Simulation summary

compound & system & method & remark & E_ads of the molecule (negative = bound) [eV] \\
\hline
α-cristobalite SiO2(101) slab with 4.9 Si-H terminations per nm² of surface & tricarbonyl(trimethylenemethane)ruthenium adsorbed, 1.63 nm² supercell & HSE06-D3(BJ)//r2SCAN+rVV10 & not checked against measurements & -0.50 \\